4H-SiC, vacancy-S pair (V_C–S_C), 4H polytype, charge +1, spin 1/2, on the hexagonal site of C and the quasi-cubic site of C, about Cs symmetry, nucleus: C with 4 Si at 1.87 to 2.01 Å, 3.46 Å from the atom with the most spin, mean of 2 alike
functional: DD-PBE0 on HSE06 geometries
isotropic ¹³C hyperfine coupling constant: 34.4 MHz
axial component b of the carbon-13 hyperfine tensor (A∥ = a + 2b): 4.61 MHz
spin density integrated over the atom's Voronoi cell: 0.048 electrons

C (space group Fd-3m), Be-As pair (Be_C–As_C), charge 0, spin 1/2, about C3v symmetry, nucleus: C with 4 C at 1.53 to 1.54 Å, 6.2 Å from the atom with the most spin, mean of 3 alike
functional: r²SCAN on HSE06 geometries
remark: in a test radical the isotropic part was over 25% off the all-electron value
isotropic ¹³C hyperfine coupling constant: 5.61 MHz
axial component b of the carbon-13 hyperfine tensor (A∥ = a + 2b): 1.04 MHz

baddeleyite-type HfO₂, Nb-C pair (Nb_Hf–C_O), charge +2, spin 1/2, on the O site with 3 Hf at a mean 2.08 Å, about C1 symmetry, nucleus: C with 1 O at 1.40 Å, 1 Nb at 2.02 Å and 1 Hf at 2.30 Å, part of the defect and with the most spin
functional: DD-PBE0 on HSE06 geometries
isotropic ¹³C hyperfine coupling constant: 78.8 MHz
axial component b of the carbon-13 hyperfine tensor (A∥ = a + 2b): 57.7 MHz
spin density integrated over the atom's Voronoi cell: 0.637 electrons